DFT results

crystal  space group  system  method  work function φ [eV]  experiment
Ni₃Rh₂  Immm, No. 71  (017)-oriented surface  r2SCAN  4.79  -
La₃As₂S  Immm, No. 71  (010)-oriented surface  r2SCAN  2.69  -
SmFe₂Si₂  I4/mmm, No. 139  (001)-oriented surface, no spin  r2SCAN  2.05  -
KPt₃In₅Ga  P3̄m1, No. 164  (0001)-oriented surface  r2SCAN+rVV10  2.56  -
Sr5NiPd3Zn  Cmc21  (010) surface, no spin  r2SCAN  2.25  -
Re₂PtC  P6₃/mmc, No. 194  (0001)-oriented surface  r2SCAN  5.91  -
Ca6Au5  Immm  (123) surface  r2SCAN  2.88  -
LiSr₂OsO₆  I4/m, No. 87  (100)-oriented surface  r2SCAN  4.65  -
CsCa2NH2  P-3m1  (0001) surface  r2SCAN+rVV10  2.07  -
Ni₂₁B₂₀  C2/m, No. 12  (111)-oriented surface, no spin  r2SCAN  5.27  -
anti-CdI2-type Ti₂O  -  (011̄1)-oriented surface  r2SCAN  3.50  -
ZrN  P6₃/mmc, No. 194  (101̄2)-oriented surface  r2SCAN  3.55  ZrN (Fm-3m): work function = 3.9 eV
Ti₄Fe₃Co  R3̄m, No. 166  (011̄5)-oriented surface  r2SCAN  4.00  -
La₃BN₃  P4/mmm, No. 123  (100)-oriented surface  PBEsol  2.55  -
Ti₃Co₄Ga  R3̄m, No. 166  (123̄8)-oriented surface  r2SCAN  3.78  -
ZrCrSi  P4/nmm, No. 129  (110)-oriented surface  r2SCAN  4.06  -
Mo3Te4  R-3  (2-1-13) surface  r2SCAN+rVV10  5.21  -
TaNbSb  P4/nmm  (001) surface  r2SCAN  4.61  -
Y3As2O  P4/nmm  (111) surface  r2SCAN  3.26  -
Sc₃WRu₄  R3̄m, No. 166  (123̄8)-oriented surface  r2SCAN  3.61  -
D03 Fe₃Ge  -  (311)-oriented surface  r2SCAN  4.37  -
Th2Pd6B  Fm-3m  (111) surface  r2SCAN  3.87  -
BaPd₂Sn  Pnma, No. 62  (001)-oriented surface  r2SCAN  3.50  -
YPd5Tl  Cmmm  (010) surface  r2SCAN  4.10  -
HfZrC  F4̄3m, No. 216  (100)-oriented surface  r2SCAN  3.57  -
Ba₅O₄  I4/m, No. 87  (001)-oriented surface  r2SCAN  2.27  -
MnCoGe₂  P2₁, No. 4  (101̄)-oriented surface  r2SCAN  4.69  -
Sc₂CoRu  Fm3̄m, No. 225  (331)-oriented surface  r2SCAN  3.70  -
AuAl  Pnma, No. 62  (011)-oriented surface  LDA  4.41  -
La6Rh5  Pnnm  (103) surface  r2SCAN  2.18  -
IrSiAs  Pmn21  (100) surface  r2SCAN  4.82  -
Ti₃Al₇  C2/m, No. 12  (301̄)-oriented surface  r2SCAN  4.30  -